First-principles data

Task: estimate the r²SCAN+rVV10 on r²SCAN geometries result for one impact of a neutral 35 eV Ar atom on clean Si(100) surface with the p(2×2) buckled-dimer reconstruction (incident along the normal, on a line that passes 1.79 Å from Si at the top and 0.84 Å from Si 1.4 Å below the top, slab at 0 K) (remark: not checked against measurements; one trajectory, not a mean).
Answer: lasting energy change (of the relaxed slab and whatever left it, at rest, over the untouched slab and the free projectile) 5.68 eV

Task: estimate the HSE06 hybrid DFT result for a Ga dangling bond (backed by two As and one O) with added H near the interface of Al2O3 on Ga-terminated GaAs(001) (0.5 Å from interface 2 on the GaAs side, bottom cation-terminated GaAs(001) surface in contact with Al2O3) (remark: one site in one model; a lower structure may be missing; not checked against measurements).
Answer: passivation reaction energy (negative if exothermic) exchanging atoms with H2 molecules (Fermi level at mid-gap of GaAs) -0.72 eV

Task: estimate the PBEsol on r²SCAN geometries result for Ca on Zn's site at the intrinsic stacking fault on (111) in ZnTe [F-43m] (charge 0) (remark: not checked against measurements).
Answer: segregation energy (on the site nearest the fault plane, negative if bound) -0.095 eV

Task: estimate the RPBE ΔSCF on r²SCAN+rVV10 geometries result for an F atom (bonded to C; one of 3 alike) of intact adsorbed CF3COOH on p(2×2)-O/Ir(111) (0.25 ML, fcc hollow) (at a coverage of 0.98/nm²) (remark: its lab check passed, but had no case like this; at best metastable, as a reacted form is lower; a bond of the surface opens).
Answer: core-level F 1s binding energy (from the Fermi level, calibrated to one measured line) 687.07 eV

Task: estimate the DD-PBE0 result for H_i in a-InGaZnO4 (quench rate 270 K/ps) (over 32 sampled electron-trap-capable sites, E_C − E_F = 0 eV) (remark: a learned potential made the glass).
Answer: share of sites whose stable charge is +1 75 % and share of sites whose stable charge is -1 25 %

Q: What does scalar-relativistic r²SCAN give for a pair of neutral Na and Sr atoms in vacuum (lowest-energy electronic solution found, interaction potential in units of the bare nucleus–nucleus Coulomb energy) (remark: not checked against measurements)?
A: The screening function (1.8 Å apart) is 0.00184, the screening function (2 Å apart) is 0.00122, the screening function (2.2 Å apart) is 0.000857, the screening function (2.4 Å apart) is 0.000620, the screening function (2.6 Å apart) is 0.000426 and the screening function (2.8 Å apart) is 0.000225.

Task: estimate the DD-r²SCAN result for an O vacancy (V(O)) in monoclinic ZrO2 [P21/c] (3-fold Zr-coordinated O site, mean distance 2.09 Å, total magnetic moment 1 μB for q = +1 and 0 μB for q = 0, metastable configuration for q = 0) (remark: such values missed their lab check).
Answer: relaxation energy (charge +1, from the geometry of charge 0) 0.95 eV, Huang Rhys factor (charge +1, from the geometry of charge 0) 24, effective phonon energy (charge +1, along the +1/0 configuration coordinate) 33 meV, relaxation energy (charge 0, from the geometry of charge +1) 0.88 eV, Huang Rhys factor (charge 0, from the geometry of charge +1) 23 and effective phonon energy (charge 0, along the +1/0 configuration coordinate) 31 meV

Task: estimate the HSE06 on r²SCAN geometries result for an O atom (bonded to 2 Ga and 1 Zn at 1.79 to 2.17 Å) in amorphous Ga-Zn mixed oxide with a molar Ga-to-Zn ratio of 2:1 (pristine, quenched model 2) (remark: such values missed their lab check; a learned potential made the glass).
Answer: quadrupole coupling C_Q of ¹⁷O 4.49 MHz

Task: estimate the r²SCAN on r²SCAN+rVV10 geometries result for reacted HI (split into I (on Ru) and H (on Ru)) on clean RuAl(110) slab (at a coverage of 1.00/nm²) (remark: other products may be lower).
Answer: work function with the adsorbate 4.72 eV

Task: estimate the r²SCAN+rVV10 result for polar orthorhombic (Pca21) ZrO2 with La on 12.5% of the cation sites and compensating vacancies on 3.12% of the O sites ((111) film at 0% biaxial strain, one quasi-random Zr28La4O62 cell) (remark: the polar phase is strongly distorted).
Answer: mean Born effective charge of La 4.25 e, mean Born effective charge of Zr 5.34 e and mean Born effective charge of O -2.69 e

Q: What does r²SCAN+rVV10 give for wurtzite AlN with Ca replacing Al at the 180° domain wall on (11-20) (defect in the -1 charge state, armchair inversion domain wall, 1 defect/107 Å² of wall)?
A: The shortest bond of Ca (at its best place at the wall) is 2.19 Å, the Bader charge of Ca (at its best place at the wall) is 1.41 e, the shortest bond of Ca (in its preferred domain) is 2.19 Å and the Bader charge of Ca (in its preferred domain) is 1.41 e.

Q: What does LAK ΔSCF on r²SCAN geometries give for a Ga atom (with a share of the trapped electrons; neighbours O at 1.86 and 1.94 Å; H at 2.15 Å; nearest metal Zn at 2.40 Å; 2.15 Å from the defect) at an O vacancy holding one H (charge -1; as H on metal; the missing O was bonded to 3 Ga; nearest metals Ga at 1.8 Å, Ga at 2.2 Å, Ga at 2.4 Å, Ga at 2.8 Å and Zn at 3.2 Å) in amorphous In-Ga-Zn-O (In:Ga:Zn = 1:4:1) (remark: not checked against measurements; a learned potential made the glass; it may ionize in a larger cell; metals trap two of the electrons, and in HSE06 such forms are almost never as stable as charge +1; without the cell's charged background, about 0.2 eV higher per unit of positive charge)?
A: The core-level Ga 2p binding-energy shift (relative to its element's mean in the defect-free film) is -0.84 eV.